First-principles data

Formula; Space group; Functional; Result
Pa2BiRb3O9; P-3m1; DFT (r2SCAN); "⟨V_Bader⟩(Rb) 22.0 Å³; ⟨V_Bader⟩(Bi) 12.9 Å³; ⟨V_Bader⟩(Pa) 15.5 Å³; ⟨V_Bader⟩(O) 14.7 Å³"
K2LiEuCl6; Fm-3m; r2SCAN+rVV10; "⟨V_Bader⟩(K) 24.3 Å³; ⟨V_Bader⟩(Li) 3.4 Å³; ⟨V_Bader⟩(Eu) 16.2 Å³; ⟨V_Bader⟩(Cl) 33.8 Å³"